Relaxed structures from a DFT study of an O vacancy near the interface of monoclinic ZrO2(001) on amorphous SiO2

They can include metastable forms and reference structures, such as a clean host or a free molecule. Learned potentials proposed many of the starting structures, and made any amorphous part.

A periodic cell (O355Si78Zr100, charge -2), relaxed in HSE06:
533
Lattice="11.6852 11.6515 0 -11.4247 11.6515 0 0 0 26.6745" pbc="T T T"
O -0.87 1.794 0.148
O 0.535 4.075 0.092
O -3.517 8.905 0.128
O 8.026 8.887 0.111
O -8.048 11.389 0.104
O 3.52 11.42 0.107
O -0.787 13.486 0.143
O 0.704 15.766 0.085
O 3.017 20.352 0.117
O 1.19 6.793 0.194
O 2.93 8.672 0.185
O 1.313 18.451 0.23
O -5.166 15.922 0.342
O -8.657 13.909 0.448
O 6.395 15.856 0.362
O 0.627 9.378 0.525
O 2.96 13.957 0.539
O -1.657 16.992 0.53
O 0.726 21.028 0.545
O -1.803 5.346 0.562
O -3.882 11.914 0.646
Zr -5.779 11.526 0.699
Zr 5.788 11.487 0.696
O 7.674 11.938 0.653
O -6.08 7.116 0.805
O 5.424 7.119 0.825
Zr -1.432 9.06 1.006
Zr 3.692 18.493 1.016
Zr -1.35 20.721 1.012
Zr 3.507 6.717 1.173
Zr 0.859 2.284 1.298
Zr -3.683 4.526 1.293
Zr 0.962 13.899 1.277
Zr -3.556 16.162 1.279
Zr -2.205 12.435 1.434
Zr 9.364 12.452 1.437
Zr 4.946 14.883 1.434
Zr -6.61 14.957 1.431
Zr 0.227 5.621 1.61
Zr -9.117 10.189 1.575
Zr 2.467 10.173 1.595
Zr 0.27 17.285 1.619
Zr 6.834 8.025 1.669
Zr -4.672 8.066 1.698
O -10.197 11.975 1.814
O 1.371 11.981 1.816
O -3 14.334 1.837
O 3.828 16.594 1.809
O -5.623 9.826 1.921
O 5.937 9.842 1.92
O 8.545 14.364 1.853
O -0.796 7.414 2.038
O -0.702 19.054 2.039
O -1.328 10.776 2.434
O 10.211 10.787 2.424
O -5.903 13.102 2.395
O 5.661 13.14 2.397
O -3.627 17.882 2.42
O -3.755 6.226 2.493
O 0.882 3.798 2.646
O -8.244 8.451 2.601
O 1.057 15.472 2.582
O 3.334 8.504 2.666
O -2.841 8.727 2.749
O 8.703 8.739 2.748
O -0.63 1.748 2.793
O 1.747 6.412 2.819
O -7.659 11.051 2.818
O 3.92 11.083 2.824
O -0.48 13.404 2.783
O 1.87 17.976 2.835
O -4.996 15.631 2.862
O 6.514 15.696 2.878
O -7.842 14.551 3.159
O -1.025 16.802 3.243
O -1.132 5.172 3.268
O 1.271 9.838 3.3
O -3.21 12.188 3.306
O 8.346 12.221 3.316
O 3.701 14.534 3.261
O 1.393 21.479 3.302
O -5.626 7.652 3.519
Zr 2.767 4.71 3.582
O 5.962 7.696 3.552
Zr -1.931 7.026 3.74
Zr 0.373 11.648 3.694
Zr -11.193 11.67 3.695
Zr -4.198 13.936 3.736
Zr 7.36 13.967 3.738
Zr 2.794 16.313 3.739
Zr -1.899 18.667 3.738
Zr -6.669 9.441 3.779
Zr 4.903 9.451 3.793
Zr -7.407 12.747 4.01
Zr -2.797 10.38 4.122
Zr 8.749 10.393 4.111
Zr 4.149 12.731 4.056
Zr -5.24 17.377 4.121
Zr -0.587 3.405 4.211
Zr -5.171 5.755 4.201
Zr 1.847 8.014 4.193
Zr -0.471 15.039 4.184
Zr 1.902 19.666 4.154
O -9.459 12.477 4.431
O -4.827 10.098 4.506
O 6.737 10.144 4.51
O 2.101 12.451 4.46
O 4.506 17.082 4.525
O -2.618 3.062 4.567
O -0.212 7.637 4.612
O -2.465 14.682 4.551
O -0.119 19.259 4.597
O 4.369 5.207 4.787
O 10.621 10.646 5.071
O -0.93 10.664 5.08
O -5.539 12.962 5.054
O 6.038 13.005 5.073
O 1.443 15.329 5.141
O -3.2 17.621 5.104
O 1.269 3.665 5.212
O -3.283 6.001 5.154
O -7.901 8.332 5.188
O 3.704 8.334 5.241
O -0.295 1.464 5.388
O -2.496 8.456 5.425
O -7.124 10.806 5.382
O 4.445 10.823 5.404
O -0.155 13.133 5.39
O -4.738 15.398 5.435
O 6.805 15.474 5.442
O 2.232 17.775 5.447
O -2.396 20.091 5.407
O 2.091 6.192 5.481
O -3.206 11.422 5.95
O 3.757 13.746 5.941
O -7.799 13.765 5.903
O 1.494 20.704 5.949
O -0.994 4.476 6.001
O 1.386 9.097 5.962
O 8.361 11.419 5.96
O -0.846 16.099 5.976
O -5.55 6.677 6.086
O 5.973 6.678 6.077
Zr 1.617 1.792 6.312
Zr -5.216 11.065 6.32
Zr 6.357 11.056 6.343
Zr 1.748 13.403 6.33
Zr -2.999 4.101 6.392
Zr -0.59 8.691 6.386
Zr -2.89 15.755 6.354
Zr 4.097 18.071 6.413
Zr -0.494 20.333 6.373
Zr 3.95 6.382 6.468
Zr -1.447 12.087 6.731
Zr 10.117 12.078 6.734
Zr -6.083 14.447 6.742
Zr 5.492 14.438 6.746
Zr 0.794 5.106 6.805
Zr -3.786 7.422 6.817
Zr -8.43 9.749 6.764
Zr 3.149 9.74 6.794
Zr 0.903 16.761 6.807
Zr -3.703 19.039 6.771
O -9.385 11.552 7.079
O 2.186 11.556 7.102
O -4.762 9.212 7.152
O 6.786 9.206 7.154
O -2.361 13.925 7.186
O 9.194 13.922 7.194
O 4.547 16.24 7.193
O 4.477 4.596 7.325
O -0.134 6.923 7.29
O -0.008 18.565 7.274
O -0.6 10.388 7.679
O -5.185 12.741 7.684
O 6.377 12.734 7.699
O -0.469 22.032 7.669
O 1.669 3.404 7.788
O -2.93 5.728 7.818
O -7.532 8.046 7.798
O 1.785 15.056 7.754
O -2.803 17.379 7.779
O 4.018 8.047 7.854
O 0.12 1.309 8.003
O -6.713 10.611 7.97
O 4.851 10.609 7.99
O 0.25 12.954 8.003
O -4.323 15.313 8.041
O 7.226 15.312 8.045
O 2.481 5.955 8.109
O -2.107 8.263 8.093
O 2.611 17.623 8.076
O -1.976 19.913 8.079
O -2.551 11.743 8.549
O 2.145 21.039 8.536
O 2.009 9.386 8.555
O 9.008 11.741 8.556
O -7.15 14.085 8.579
O 4.432 14.114 8.581
O -0.328 4.748 8.665
O -4.852 7.1 8.727
O 6.694 7.084 8.721
O -0.2 16.4 8.653
Zr -10.451 11.22 8.912
Zr 1.102 11.215 8.924
Zr -3.445 13.555 8.934
Zr 8.116 13.552 8.946
Zr -5.835 8.891 8.975
Zr 5.725 8.881 8.989
Zr 3.475 15.905 9.01
Zr 3.354 4.243 9.052
Zr -1.228 6.575 9.115
Zr -1.119 18.227 9.1
Zr -6.69 12.264 9.312
Zr 4.868 12.27 9.317
Zr 0.162 2.935 9.417
Zr -2.105 9.938 9.377
Zr 9.449 9.929 9.372
Zr 0.283 14.584 9.408
Zr -4.396 5.265 9.465
Zr 2.517 7.633 9.497
Zr -4.274 16.904 9.451
Zr 2.633 19.285 9.47
O -8.695 11.89 9.725
O 2.863 11.904 9.721
O -4.094 9.605 9.782
O 7.465 9.596 9.793
O -1.836 2.448 9.945
O -1.707 14.095 9.938
O 5.274 16.59 9.914
O 0.538 7.174 9.974
O -6.269 16.565 9.972
O 0.658 18.828 9.952
O -0.232 10.23 10.238
O -0.102 21.879 10.227
O -4.802 12.511 10.288
O 6.757 12.514 10.295
O 2.147 14.863 10.35
O 2.014 3.201 10.384
O -7.126 7.809 10.425
O -2.422 17.065 10.417
O -2.547 5.431 10.454
O 4.444 7.806 10.459
O 0.477 0.993 10.607
O -6.36 10.303 10.561
O 5.199 10.305 10.571
O 0.608 12.647 10.611
O -4.023 14.965 10.574
O 7.533 14.974 10.578
O 2.865 5.634 10.699
O 2.986 17.288 10.668
O -1.772 7.96 10.806
O -1.65 19.605 10.8
O -7.077 13.291 11.114
O 4.481 13.293 11.113
O 2.242 20.581 11.139
O 2.12 8.929 11.155
O -2.523 11.053 11.182
O 9.032 11.055 11.179
O -0.225 3.929 11.306
O -0.097 15.577 11.292
Zr -2.27 3.671 11.636
O -4.811 6.202 11.588
Zr -9.089 12.864 11.581
Zr 2.469 12.866 11.577
Zr -2.147 15.321 11.624
O -4.667 17.86 11.617
Zr 4.758 5.975 11.693
Zr -4.434 10.542 11.652
Zr 7.122 10.548 11.657
Zr 4.874 17.633 11.659
Zr 0.235 19.976 11.747
Zr 0.11 8.324 11.763
Zr -5.254 13.879 11.82
Zr 6.304 13.882 11.824
Zr 3.869 9.55 11.939
Zr -7.696 9.551 11.923
Zr -0.728 11.634 11.879
Zr 10.825 11.633 11.871
Zr 1.569 4.627 12.083
Zr 1.693 16.283 12.059
Zr -3.077 7.105 12.446
O -3.947 8.843 12.438
O -8.505 11.237 12.398
O 3.046 11.241 12.392
O 7.611 8.859 12.461
O 5.166 15.531 12.543
Zr -2.953 18.769 12.468
O 1.469 6.946 12.619
O -6.387 15.521 12.567
O 1.596 18.591 12.594
O -0.473 9.924 12.743
O -0.344 21.574 12.732
O 2.566 2.911 12.922
O -4.187 12.348 12.926
O 7.37 12.349 12.931
O -1.736 13.299 12.886
O 9.82 13.299 12.888
O 2.694 14.571 12.902
O -7.557 7.802 13.047
O 4.005 7.81 13.074
O -6.056 10.605 13.132
O 5.494 10.615 13.139
O -3.752 14.751 13.082
O 7.801 14.75 13.088
O -1.996 16.645 13.133
O -2.124 4.98 13.155
O -10.75 12.271 13.22
O 0.802 12.275 13.229
O 3.309 5.468 13.327
O -0.989 7.122 13.259
O 3.434 17.114 13.302
O -0.856 18.781 13.261
Si 2.725 6.954 13.63
Si -7.395 14.755 13.6
Si 4.156 14.773 13.583
Si 2.849 18.6 13.609
O 0.476 4.836 13.696
O -6.638 13.247 13.665
O 4.919 13.263 13.656
Si -3.141 13.376 13.692
Si 8.416 13.376 13.695
O 0.605 16.488 13.676
Si -0.883 5.627 13.99
Si -0.753 17.28 13.975
O 1.581 9.88 14.319
Si -6.378 11.698 14.275
Si 5.171 11.716 14.274
O 1.707 21.52 14.308
O -3.401 7.008 14.445
Si -10.746 11.332 14.519
Si 0.805 11.338 14.53
O -3.266 18.665 14.466
O 2.293 7.46 15.114
O -7.621 11.135 15.101
O -0.694 11.063 15.136
O 10.864 11.062 15.126
O 3.922 11.169 15.101
O -7.474 15.221 15.102
O 4.077 15.23 15.088
O 2.415 19.102 15.093
O -3.236 13.35 15.319
O 8.323 13.35 15.323
O -5.289 11.894 15.444
O 6.26 11.907 15.442
O -1.048 5.406 15.594
Si 1.628 8.858 15.59
O -0.923 17.044 15.576
Si 1.749 20.498 15.578
O -2.485 9.146 15.695
O 9.061 9.161 15.707
O -9.927 11.991 15.775
O 1.617 12.002 15.79
Si -3.234 7.702 15.872
Si -3.09 19.358 15.893
O 0.097 8.722 16.07
Si -1.098 9.831 16.117
O 0.218 20.369 16.064
Si -0.967 21.489 16.114
Si -8.64 11.172 16.331
Si 2.911 11.191 16.339
Si -4.533 13.03 16.286
Si 7.02 13.04 16.284
O -4.685 7.904 16.535
O -5.436 14.372 16.534
O 6.121 14.387 16.522
Si 4.73 15.241 16.548
O 6.892 7.883 16.58
Si -6.825 15.228 16.564
O -9.052 9.634 16.697
O 2.51 9.651 16.706
O 4.76 5.138 16.931
O 4.886 16.805 16.905
Si -1.198 5.859 17.133
O -2.434 6.892 17.057
Si -1.044 17.501 17.116
O -2.259 18.558 17.061
O -7.944 14.574 17.519
O 3.62 14.589 17.515
O 0.161 6.584 17.628
O -1.207 10.403 17.609
O 10.361 10.423 17.601
O -8.02 11.924 17.605
O 3.537 11.941 17.613
O 0.338 18.194 17.594
O -6.908 7.729 17.734
O 4.639 7.727 17.715
O -4.192 12.396 17.735
O 7.349 12.403 17.734
Si -5.405 8.356 17.888
Si 6.136 8.355 17.905
Si 4.212 6.189 18.039
O -5.181 9.946 17.99
O 6.357 9.949 17.986
Si 4.364 17.836 18.044
O 2.627 6.089 18.241
O -1.423 4.69 18.277
O -1.286 16.334 18.258
O 2.787 17.724 18.29
Si -8.363 13.298 18.396
Si 3.203 13.318 18.402
O 1.492 1.65 18.743
Si -4.468 11.167 18.78
Si 7.075 11.168 18.774
O 1.635 13.329 18.754
Si 1.185 6.442 18.859
Si 1.325 18.077 18.859
Si -1.413 10.705 19.166
Si 10.134 10.708 19.159
O -4.852 7.739 19.294
O 6.646 7.758 19.336
O 4.957 5.736 19.394
O -3.018 10.804 19.431
O 8.528 10.798 19.414
O 5.154 17.36 19.366
O -0.629 12.068 19.523
O 10.907 12.071 19.538
O 1.265 7.813 19.691
O -7.44 13.362 19.7
O 4.132 13.384 19.703
Si -0.631 16.057 19.747
O 1.377 19.458 19.673
Si -0.747 4.409 19.758
O 0.629 5.265 19.819
O 0.745 16.915 19.823
Si 0.385 1.469 19.916
O -5.543 11.511 19.935
O 6.011 11.517 19.936
Si 0.52 13.128 19.915
O -0.612 21.176 20.037
O -0.378 2.874 20.056
O -0.728 9.53 20.053
O -0.261 14.524 20.057
Si -5.363 6.475 20.161
Si 6.137 6.484 20.192
O -4.123 5.488 20.401
O -4.046 17.141 20.393
O -9.735 10.2 20.504
O 1.834 10.211 20.516
Si 0.722 9.022 20.588
Si 0.835 20.665 20.572
Si -6.591 12.454 20.72
Si 4.973 12.467 20.724
O -1.622 16.496 20.948
O -1.714 4.847 20.98
O -10.234 12.631 21.255
O 1.32 12.643 21.258
O -5.622 13.434 21.543
Si -3.174 5.025 21.622
O -6.03 6.875 21.59
O 5.488 6.859 21.634
Si -9.335 11.312 21.631
Si 2.226 11.33 21.638
O -7.732 11.634 21.569
O 3.827 11.659 21.576
O 5.952 13.432 21.556
Si -3.077 16.677 21.6
O 0.591 8.576 22.141
O -6.188 15.901 22.132
O 5.412 15.916 22.1
O 0.692 20.217 22.125
O -3.669 15.263 22.189
O 7.916 15.258 22.202
Si -5.172 14.678 22.449
Si 6.407 14.687 22.445
Si 5.08 5.746 22.745
Si 5.234 17.416 22.694
O -3.068 17.862 22.725
O -3.188 6.205 22.753
O -9.79 10.672 23.066
O 1.775 10.698 23.079
O 3.742 17.537 23.235
O 3.614 5.908 23.34
Si 0.814 9.424 23.506
Si 0.907 21.071 23.487
O -5.464 5.918 23.961
O -0.616 9.911 24.049
O -5.317 14.088 23.954
O 6.225 14.135 23.961
O -5.313 17.522 23.978
O -0.519 21.582 24.015
Si -4.05 6.662 24.072
Si -3.921 18.303 24.055
O -4.302 8.233 24.323
O 7.224 8.219 24.306
O -1.159 12.346 24.433
O 10.333 12.355 24.44
O 1.892 16.326 24.443
O -0.172 2.957 24.516
O 1.745 4.679 24.473
O 8.398 10.457 24.549
O -0.059 14.645 24.515
O -3.127 10.471 24.566
Si 3.259 5.141 24.74
O 1.427 8.511 24.686
O -7.81 13.01 24.659
O 3.714 13.107 24.682
Si 3.392 16.844 24.669
O 1.48 20.144 24.676
O -0.563 17.182 24.834
O -0.73 5.49 24.85
Si -1.607 10.85 24.895
Si 9.912 10.849 24.882
Si -6.561 14.035 24.976
Si 4.989 14.102 24.988
O -7.231 15.487 24.955
O 4.344 15.573 25.011
Si 0.358 4.345 25.163
Si 0.507 16.024 25.155
Si -0.312 1.567 25.29
Si -0.191 13.264 25.303
O -3.126 17.73 25.338
O -3.283 6.067 25.366
Si -4.151 9.488 25.368
Si 7.387 9.466 25.355
O -10.255 12.581 25.618
O 1.312 12.721 25.74
O -5.476 10.29 25.782
O 6.069 10.28 25.776
Si -1.598 17.907 25.842
O 3.598 17.871 25.84
Si -1.744 6.239 25.864
O 3.515 6.036 25.997
Si -8.651 12.684 26.015
O -1.316 7.757 26.08
Si 2.943 12.75 26.071
O -1.165 19.421 26.08
Si 1.452 8.284 26.292
Si 1.513 19.937 26.281
O -6.118 13.51 26.45
O 5.423 13.522 26.449
O -1.468 10.837 26.508
O 10.058 10.82 26.495
